Within HSE06, a (101̄0)-oriented surface of hexagonal Sr₂Mg₆Sn₃ (P6̄2m) (film thickness 14.9 Å) is found to have a computed VBM–CBM gap of 0.00 eV.
Within rev-vdW-DF2, triclinic Sb₂SnSe₅ (P1) is found to have an enthalpy of formation of -0.17 eV per atom.
Within r²SCAN, a (100)-oriented surface of monoclinic TaNb₆Mo₂ (C2/m) (film thickness 14.6 Å) is found to have an average nearest-neighbor distance of 2.725 Å, an extent of the slab's atomic coordinates along the surface normal of 13.11 Å and a minimum interatomic distance of 2.620 Å.
Within GAM, a neutral palladium-on-lanthanum antisite defect (PdLa) in trigonal LaPdIn (P31m) (calculated in a cell of 27 atoms) is found to have a N(E) within ~0.4 eV of E_F of 0.762 states/eV per atom.